Simulation summary

According to PBEsol, Hf_Zr (13-fold site) in Zr5Ru (C2/m, no. 12) (1 out of 30) has a substitutional energy of 0.0 eV. According to r2SCAN+rVV10, Zn_Cu (3-fold site) in TiCu3O4 (Cm, no. 8) (1 out of 9) (remark: doubtful: the average over energy may be far from the value at the Fermi level itself, and can even change the other way) has a D(E) averaged from about 0.4 eV below to about 0.4 eV above E_F of 0.328 states/eV per atom.